| crystal | case | functional | remark | result |
|---|---|---|---|---|
| a-HfO$_2$ (6.7 OH/nm²) | reaction SiCl4 → SiCl3* + Cl*, 1.19 nm² cell | HSE06-D3(BJ)//r2SCAN+rVV10 | not checked against measurements; one patch of a glass that a learned potential made | final-state energy with products adsorbed, relative to reactants at infinite separation -1.43 eV |
| Ru (0001), bare | reaction [C6H5N]H* + Ru(acac)3 → [C6H5N]Ru(acac)2* + Hacac (Ru(acac)3 = tris(acetylacetonato)ruthenium) at a full inhibitor layer of aniline (bound by aniline → C6H6N* + ½ H2; 1.9 per nm²), 1.57 nm² cell | r2SCAN+rVV10 | not checked against measurements; the top may be a constrained point on the way into the layer | TS energy relative to separated reactants -0.32 eV; barrier height measured from the adsorbed state 0.74 eV |
| methylated amorphous SiO$_2$ with 2.8 × 10¹⁴ Si-CH$_3$/cm² and 1.4 × 10¹⁴ OH/cm² (SiOCH model) | reaction O-[C3H9Si]* + TiI4 → O-TiI3* + [C3H9Si]I at a full inhibitor layer of (dimethylamino)trimethylsilane (bound by SiMe3(NMe2) + H* → SiC3H9* + C2H7N; 0.7 per nm²), 1.45 nm² cell | optB88-vdW//r2SCAN+rVV10 | not checked against measurements; one patch of a glass that a learned potential made; the slab may have a lower form | TS energy relative to separated reactants 1.42 eV; barrier height measured from the adsorbed state 2.25 eV; final-state energy with products adsorbed, relative to reactants at infinite separation -0.68 eV; net reaction energy with reactants and products at infinite separation -0.03 eV |
| Cu (111), bare | reaction C3H4F3S* → C3H4F3* + S* at a full inhibitor layer of CF3C2H4SH (bound by CF3C2H4SH → C3H4SF3* + ½ H2; 6.1 per nm²), 1.48 nm² cell | transition-state theory on r2SCAN+rVV10 | this method missed its lab check on layers' densities and losses; a structure isn't fully relaxed; the product can fall back, so it assumes a further step that takes 1 s; the products may lie far above their lowest places; with estimated vibrations | log10 of the net rate per site in s⁻¹ at 150 °C, ignoring competing reactions -15.4; log10 of the net rate per site in s⁻¹ at 250 °C, ignoring competing reactions -12.6; log10 of the net rate per site in s⁻¹ at 350 °C, ignoring competing reactions -10.6; log10 of the net rate per site in s⁻¹ at 450 °C, ignoring competing reactions -9.2 |
| bare W(110) | reaction HfCpCl3 → Hf(C5H5)Cl2* + Cl* (HfCpCl3 = trichloro(cyclopentadienyl)hafnium) at a full inhibitor layer of aniline (bound by aniline → C6H6N* + ½ H2; 2.7 per nm²), 1.48 nm² cell | r2SCAN+rVV10 | not checked against measurements; the top may be a constrained point on the way into the layer | TS energy relative to separated reactants -0.64 eV |
| TiN (100), bare | reaction ZrCl4 → ZrCl3* + Cl* at a full inhibitor layer of aniline (bound by aniline → C6H6N* + ½ H2; 4.5 per nm²), 1.78 nm² cell, gas at 10 Pa | transition-state theory on r2SCAN+rVV10 | not checked against measurements; from a constrained structure, not a true saddle; other bonds change too; the inhibitors move aside, over an unknown barrier; the top may be a constrained point on the way into the layer; with estimated vibrations | log10 of the frequency factor for reaction of the adsorbed molecule in s⁻¹ at 250 °C 13.5; log10 of the surface reaction rate constant relative to the adsorbed state, k in s⁻¹, T = 250 °C -1.9 |